First-principles data

With HSE06 ΔSCF on r2SCAN+rVV10 geometries, we obtain for a C atom (in a molecule with no bond to the surface; bonded to 2 H and 2 C; one of 2 alike) of intact adsorbed tricarbonyl(1,3-cyclohexadiene)ruthenium on a-SiO<sub>2</sub> (4.1 OH/nm²) (coverage = 0.69/nm2) (remark: not checked against measurements; one small patch, and a learned potential made the glass; the surface is metastable, as it has a lower form) a core-level C 1s binding-energy shift (relative to C bonded to 2 H and 2 C in gaseous Ru(chd)(CO)3) of -0.48 eV. With PBEsol ΔSCF on r2SCAN+rVV10 geometries, we obtain for a C atom (in C6H18HfN3; bonded to 3 H and N; C-N 1.45 Å) of the adsorbed product of the step Hf(NMe2)4 → Hf(NMe2)3* + NMe2* on clean Ir(111) (coverage = 0.98/nm2) (remark: not checked against measurements; the product may have lower forms; the hole is probably overscreened in this small cell) a core-level C 1s binding-energy shift (relative to C bonded to 3 H and N in gaseous Hf(NMe2)4, after adding the adsorbate-free surface's work function) of 0.25 eV. With HSE06 ΔSCF on r2SCAN+rVV10 geometries, we obtain for a C atom (in CH3; bonded to 3 H, and to Si of the surface) of reacted GaMe3 (split into C2H6Ga (on Si) and CH3 (on Si)) on Si(100)-(2×1):H with H–Si–Si–H dimers (coverage = 0.85/nm2) (remark: not checked against measurements; other products may be lower) a core-level C 1s binding-energy shift (relative to C bonded to 3 H and Ga in gaseous GaMe3) of -0.49 eV. Calculations on a C atom (bonded to O and Mo, and to 2 Ru and Al of the surface; one of 2 alike) of intact adsorbed Mo(CO)6 on bare RuAl(110) (coverage 1.00 per nm²) with RPBE ΔSCF on r2SCAN+rVV10 geometries (remark: not checked against measurements; at best metastable, as a reacted form is lower) yield a core-level C 1s binding-energy shift (relative to C bonded to O and Mo in gaseous hexacarbonylmolybdenum, after adding the adsorbate-free surface's work function) of -3.27 eV. With r2SCAN ΔSCF on r2SCAN+rVV10 geometries, we obtain for a C atom (in C4F5; bonded to 2 C and F; C-C 1.33 to 1.43 Å, C-F 1.37 Å) of reacted hexafluorobutadiene (split into C4F5 (on N) and F (on Si)) on Si<sub>3</sub>N<sub>4</sub> (amorphous, 4.3 NH<sub>2</sub> + 4.3 NH per nm²) (coverage = 0.86/nm2) (remark: not checked against measurements; one small patch, and a learned potential made the glass; the surface is metastable, as it has a lower form; other products may be lower; less sure, as electrons probably drifted into a level that the hole pulls down) a core-level C 1s binding-energy shift (relative to C bonded to 2 C and F in gaseous C4F6) of -2.69 eV and a final-state (screening) part of the C 1s shift (relative to C bonded to 2 C and F in gaseous C4F6) of -1.24 eV. Calculations on a C atom (bonded to 3 H and C; C-C 1.55 Å; one of 3 alike) of intact adsorbed W(NtBu)2(NMe2)2 on bare α-Al2O3(0001) (coverage 0.73 per nm²) with HSE06 ΔSCF on r2SCAN+rVV10 geometries (remark: not checked against measurements) yield a core-level C 1s binding-energy shift (relative to C bonded to 3 H and C in gaseous W(NtBu)2(NMe2)2) of 0.95 eV. Calculations on a C atom (bonded to 3 H and N; one of 2 alike) of intact adsorbed 1,3-dimethylimidazol-2-ylidene on Ru(0001)-(2×2) with 0.25 ML of O in hcp sites (coverage = 0.99/nm2) with PBEsol ΔSCF on r2SCAN+rVV10 geometries (remark: not checked against measurements; a bond of the surface opens) yield a core-level C 1s binding-energy shift (relative to C bonded to 3 H and N in gaseous IMe, after adding the adsorbate-free surface's work function) of -0.33 eV. Calculations on a C atom (in CH3; bonded to 3 H, and to 3 Mo of the surface) of reacted HfCp2Me2 (split into C11H13Hf (on O) and CH3 (on Mo)) on p(2×1)-O/Mo(110) (0.5 ML, threefold hollow) (coverage = 0.89/nm2) with r2SCAN ΔSCF on r2SCAN+rVV10 geometries (remark: not checked against measurements; other products may be lower) yield a core-level C 1s binding-energy shift (relative to C bonded to 3 H and Hf in gaseous HfCp2Me2, after adding the adsorbate-free surface's work function) of 0.55 eV, an initial-state part of the C 1s shift (relative to C bonded to 3 H and Hf in gaseous HfCp2Me2, after adding the adsorbate-free surface's work function) of 3.04 eV and a final-state (screening) part of the C 1s shift (relative to C bonded to 3 H and Hf in gaseous HfCp2Me2, after adding the adsorbate-free surface's work function) of -2.49 eV. Calculations on a C atom (bonded to 3 Si at 1.76 to 1.77 Å; 3.2 Å from the defect's centre; 1.5 Å into the 4H-SiC from the interface at the Si face (0001) of 4H-SiC) at a regular C-C bond with added H (charge -1; 0.5 Å into the 4H-SiC from the interface at the Si face (0001) of 4H-SiC) in a stack of SiO2 on the polar faces of 4H-SiC (model 4) with PBEsol ΔSCF on HSE06 geometries (remark: atoms' shifts narrowly missed their lab check; one small model of the interface; the named bond stays whole, and another breaks) yield a core-level C 1s binding-energy shift (relative to the mean line inside the 4H-SiC without the defect) of -2.29 eV, an initial-state part of the C 1s shift (relative to the mean line inside the 4H-SiC without the defect) of -2.28 eV and a final-state (screening) part of the C 1s shift (relative to the mean line inside the 4H-SiC without the defect) of -0.01 eV. With PBEsol ΔSCF on r2SCAN+rVV10 geometries, we obtain for a C atom (bonded to O and Ru) of intact adsorbed tricarbonyl(1,3-cyclohexadiene)ruthenium on clean Cu(111) (coverage = 1.14/nm2) (remark: not checked against measurements; at best metastable, as a reacted form is lower) a core-level C 1s binding-energy shift (relative to C bonded to O and Ru in gaseous Ru(chd)(CO)3, after adding the adsorbate-free surface's work function) of -1.42 eV. Calculations on a C atom (in CH3Al; bonded to 3 H and Al) of reacted AlMe3 (split into CH3Al (on F) and C2H6 (with no bond to the surface)) on fluorinated monoclinic HfO2(-111), with 18.3 F per nm² (coverage 0.76 per nm²) with r2SCAN ΔSCF on r2SCAN+rVV10 geometries (remark: not checked against measurements; the surface is metastable, as it has a lower form; other products may be lower) yield a core-level C 1s binding-energy shift (relative to C bonded to 3 H and Al in gaseous AlMe3) of 1.39 eV, an initial-state part of the C 1s shift (relative to C bonded to 3 H and Al in gaseous AlMe3) of 2.08 eV and a final-state (screening) part of the C 1s shift (relative to C bonded to 3 H and Al in gaseous AlMe3) of -0.69 eV. With r2SCAN ΔSCF on r2SCAN+rVV10 geometries, we obtain for a C atom (bonded to 3 H and Al; one of 2 alike) of intact adsorbed AlMe2Cl on TiN(111) with a complete O monolayer at the would-be N positions and 1/3 ML of H bound to O (coverage = 1.08/nm2) (remark: not checked against measurements; an idealized termination; the hole is probably overscreened in this small cell) a core-level C 1s binding-energy shift (relative to C bonded to 3 H and Al in gaseous AlMe2Cl, after adding the adsorbate-free surface's work function) of -2.67 eV and a final-state (screening) part of the C 1s shift (relative to C bonded to 3 H and Al in gaseous AlMe2Cl, after adding the adsorbate-free surface's work function) of -1.44 eV.